First-principles data

formula & symmetry & theory & result \\
\hline
Rh5Ga2As (201) surface & Pbam & r2SCAN & surface energy 1.66 J/m2 \\
Zr3Al3C5 & P6_3/mmc & PBEsol & volume 12.0 Å³/atom \\
Fe6CoGe (0001) surface & R-3m & r2SCAN & adsorption energy of O by r2SCAN -0.618 eV \\
Sm4Mg3Al & R-3m & r2SCAN & bulk modulus 44 GPa \\
Sc3GaO6 & Ia-3 & DD-r²SCANH with spin-orbit coupling & calculated band gap 5.38 eV \\
C14 Nb2Co3Si & - & r2SCAN & bulk modulus 210 GPa \\
BaSrMgTeO6 & F-43m & HSE06 & net moment 0.00 μB/atom \\
PtZn2Ga & Fm-3m & r2SCAN & volume 14.7 Å³/atom \\